DFT results

## cubic SnFe4Ti(111) surface [F-43m], outermost layer a half-occupied layer of Sn, subsurface Fe
r²SCAN results
work function: 4.2 eV

## orthorhombic V4CaO10(102) surface [Aem2], outermost layer O, subsurface O, O, V, V, a half-occupied layer of O and O
r²SCAN results
work function: 5.7 eV

## monoclinic RhSc5(20-1) surface [C2/m], outermost layer Sc, subsurface Sc and Sc
r²SCAN results
work function: 3.1 eV

## tetragonal Co2YGe2(101) surface [I4/mmm], outermost layer Co, subsurface Ge
r²SCAN results
work function: 4.6 eV

## cubic Al3Mn2(110) surface [P4132], outermost layer a half-occupied layer of Al, subsurface Al
r²SCAN results
work function: 4.2 eV

## hexagonal AlZr5Sb3(0001) surface [P63/mcm], outermost layer Zr2Al, subsurface Zr3Sb3
r²SCAN results
work function: 3.4 eV

## orthorhombic Ga4CuNiSc2(100) surface [Amm2], outermost layer a half-occupied layer of ScCu, subsurface Ga
r²SCAN results
work function: 3.7 eV

## tetragonal Rh3VTi4(100) surface [I4/mmm], outermost layer Rh3VTi4, subsurface Rh3VTi4
r²SCAN results
work function: 4.4 eV

## Th3P4-type La3Te4(211) surface, outermost layer Te, subsurface Te and La
r²SCAN+rVV10 results
work function: 4.1 eV

## Sr3Ag4Sb4 [Immm], (001) surface, ending in half a plane of Sr over 2 Ag
r²SCAN+rVV10 results
work function: 2.8 eV

## cubic Mg23Th6(110) surface [Fm-3m], outermost layer 2 Mg, subsurface 2 Mg
r²SCAN results
work function: 3.6 eV

## Ba19In9N9 [C2/m], (100) surface, ending in 2 Ba over N
r²SCAN+rVV10 results
work function: 2.5 eV